{"compound": "tetragonal Eu-Ag-Al compound EuAgAl3", "space_group": "I4mm", "method": "hybrid DFT (HSE06)", "formation enthalpy [eV/atom]": -0.32}
{"compound": "rhombohedral cesium bismuth chloride (CsBiCl6)", "space_group": "R-3m", "method": "hybrid DFT (HSE06)", "formation enthalpy [eV/atom]": -0.96}
{"compound": "tetragonal Fe-Co-Al compound FeCoAl2", "space_group": "P4/mmm", "method": "RPA@PBEsol", "remark": "doubtful: it includes the strain energy of another functional's geometry", "formation enthalpy [eV/atom]": -0.37}
{"compound": "monoclinic As8SeS5", "space_group": "C2/m", "method": "rev-vdW-DF2", "remark": "doubtful: it relaxed to a cell whose proportions differ from the given one's by over 8%", "formation enthalpy [eV/atom]": -0.12}